Calculated properties

formula; case; functional; remark; minimum recoil energy for ejection [eV]; recoil threshold in units of the frozen-atom removal energy
bare NiSi(010), in the setting Pnma, whose b is the shortest axis; recoil ejection of Ni from the surface, Ni pushed directly away from the surface along its normal, 3 Ni-Ni and 4 Ni-Si bonds holding it, 0.03 Å beneath the uppermost atom, 1.13 nm² cell at 0 K; r²SCAN molecular dynamics; not checked against measurements; 7.44; 1.25
reconstructed amorphous Al2O3 with OH, plus 7.2 HCl per nm²; recoil ejection of HCl from the surface, centre-of-mass kick of HCl away from the surface along its normal, HCl not covalently bonded, Cl uppermost, 1.11 nm² cell, 0 K; r²SCAN molecular dynamics; "not checked against measurements; may be off, as the trajectory didn't conserve energy well; a learned potential made the glass"; 0.318; 0.87